YTaPt6 [P4/mmm, No. 123] | DFT (r2SCAN) | worst-axis resistivity scaling figure of merit ρ_0 × λ 75.7 ×10⁻¹⁶ Ω m²
CaLaP [I4/mmm] | r2SCAN+rVV10 | plasma frequency 2.06 eV | root-mean-square Fermi velocity 2.23 ×10⁵ m/s | bulk resistivity × electron mean free path 33.2 ×10⁻¹⁶ Ω m² | lowest plasma frequency ω_p 0.41 eV | maximum plasma frequency 2.50 eV | best-axis ρλ 22.9 ×10⁻¹⁶ Ω m²
CsYGeBr6 [P312] | r2SCAN+rVV10 | electron density-of-states effective mass 2.9 m0 | effective density of states at the conduction band edge at room temperature 1.3e+20 cm⁻³ | energy distance from the lowest conduction band to the next 0.18 eV | effective mass (holes) 21 m0 | hole density-of-states effective mass 17 m0 | VB effective density of states at room temperature 1.7e+21 cm⁻³
Ni15Cu4Ga [P4/mmm, No. 123] | DFT (r2SCAN) | saturation magnetic polarisation J_s 0.43 T | spin polarization of the density of states at the Fermi level -59 %
NiRhF4 [P-1, No. 2] | r2SCAN+U | max. atomic-sphere spin moment m_s 1.72 μB
ordered Cs1.5Na1.5Bi [P3m1, No. 156] | r2SCAN+rVV10 | electron density-of-states effective mass 0.12 m0 | effective density of states at the conduction band edge at room temperature 1e+18 cm⁻³ | energy distance from the lowest conduction band to the next 1.63 eV | effective mass (holes) 5.2 m0 | hole density-of-states effective mass 10 m0 | VB effective density of states at room temperature 8.1e+20 cm⁻³
Rb3Sn2I5Br2 [I4/mmm, No. 139] | r2SCAN+rVV10 | average volume per atom 46.1 Å³/atom
Ra2PuS6 [P42/nmc] | r2SCAN+rVV10 | valence-band separation E_v1 − E_v2 within the VBM spin channel 0.02 eV